First-principles data

A Pd-on-Ir substitution in Ti2Ir2Au (space group P4/mbm) (1 out of 12) was studied in r2SCAN, where its substitutional energy equals 0.38 eV.